| formula | space group | case | theory | remark | computed E_g [eV] |
|---|---|---|---|---|---|
| bismuth phosphide | Pnma | at 0.5 GPa | BEEF-vdW | doubtful: so small a gap may close between the k-points | 0.09 |
| AlB5N6 | P3m1 | at 6 GPa | r2SCAN | - | 3.77 |